formula, case, functional, remark, "core-level Al 2p3/2 binding energy (from the vacuum level of the adsorbate-free surface, calibrated to one measured line) [eV]"
bare AlN (10-10) substrate, "surface Al atom (bonded to H and 3 N; 0.1 Å below the adsorbate-free surface's top heavy atom) beside intact adsorbed SiH2I2, adsorption density 1.08 nm⁻²", HSE06 ΔSCF on r2SCAN+rVV10 geometries, "its lab check passed, but had no case like this; its calibration, in a metal, may not carry over; at best metastable, as a reacted form is lower", 78.47